Sr$_2$TiO(PO$_4$)$_2$ [Cc, #9], N atom occupying an O lattice site, site 4a at 0.38 0.13 0.29, in the growth that favours it most
functional: r²SCAN with HSE06 band edges
formation energy with the Fermi level at midgap: 1.98 eV